When a (001) film of Zr3Au2Zn4 (about 14 Å thick ({10-11} on the underlying hexagonal axes)) is calculated with DFT (PBEsol), the density of electronic states g(E) within roughly 0.2 eV on either side of the Fermi level is 0.624 states/eV per atom.
When Li substituting for Zn in Sc4AuZnGa2 (R-3m) (1 in 4) is calculated with r2SCAN meta-GGA, the density of electronic states g(E) within roughly 0.4 eV on either side of the Fermi level is 0.615 states/eV per atom.
When Hg$_{3}$ZnSeTe$_{3}$ (Pmm2, no. 25) is calculated with PET-MAD-S 1.6 (machine-learned potential), the formation energy is -0.32 eV/atom.
When Ca$_{4}$Co$_{3}$NiO$_{4}$ (Fmmm, no. 69) is calculated with r2SCAN meta-GGA, the theoretical electronic band gap is 0.00 eV.
When the chalcopyrite copper gallium selenide (110) surface (I$\bar{4}$2d, no. 122) (4.0 Å film) is calculated with rSCAN (remark: doubtful: it includes the strain energy of another functional's geometry), the surface energy σ is 0.35 J m⁻².
We ran vdW-DF3-opt2 on the Ti$_{2}$RuAl$_{3}$ (10$\bar{1}$0) surface (P6$_{3}$/mmc, no. 194) (4.4 Å film) and found that its density of electronic states g(E) within roughly 0.2 eV on either side of the Fermi level is 1.312 states/eV per atom.
When a neutral F vacancy (site 2 of 2) in Rb$_{2}$PdAgF$_{6}$ (I4/mmm, no. 139) (30-atom cell, from the pure elements) is calculated with HSE06 hybrid DFT (remark: doubtful: it includes the strain energy of another functional's geometry), the E$_{f}$ is 1.64 eV.
We ran DFT (PBEsol) on Au-site Pt in AuCu (R$\bar{3}$m, no. 166) (1 in 16) and found that its density of electronic states g(E) within roughly 0.4 eV on either side of the Fermi level is 0.310 states/eV per atom.
When HgSb$_{2}$ (I4$_{1}$/amd, no. 141) is calculated with DFT (PBEsol), the cell volume per atom is 26.1 Å^3/atom.
When a neutral Sb antisite on the Se site in La$_{4}$SbP$_{2}$Se (P2/m, no. 10) (32-atom cell) is calculated with DFT (PBEsol), the density of electronic states g(E) within roughly 0.4 eV on either side of the Fermi level is 0.284 states/eV per atom.
We ran r2SCAN meta-GGA on Sn-site Re in chalcopyrite zinc tin arsenide (1 in 8) and found that its net spin magnetic moment per cell is 1 μ_B and its highest spin moment of any atom is 0.580 μ_B.
We ran AM05 on the Mo$_{2}$VO$_{6}$ (001) surface (P4$_{2}$/mnm, no. 136) (16.6 Å film) (remark: doubtful: the cell's symmetry or starting geometry may have kept it from a lower structure) and found that its density of electronic states g(E) within roughly 0.2 eV on either side of the Fermi level is 0.530 states/eV per atom, its spin polarization ratio near the Fermi energy is 34.60 % and its highest spin moment of any atom is 1.240 μ_B.